Computed values

AgIn2SbTe2 (I-4m2) by HSE06+D3 => volume 32.7 A^3/atom